Simulation summary

Zr2MnCoIr2Al2 (P-4m2, no. 115); r²SCAN; magnetic moment per atom 0.26 μB per atom
Sr3MgIn2 (Cmmm, no. 65); r²SCAN; avg. Bader charge (Sr) 1.24 e; avg. Bader charge (Mg) -0.67 e; avg. Bader charge (In) -1.52 e
SrAu3Bi3 (P63/m); r2SCAN+rVV10; minimum gold–bismuth bond distance d_min 2.85 Å; minimum strontium–gold bond distance d_min 3.32 Å
SiTeSe (C2/m, no. 12); r2SCAN+rVV10; theoretical electronic band gap Eg with SOC included 0.00 eV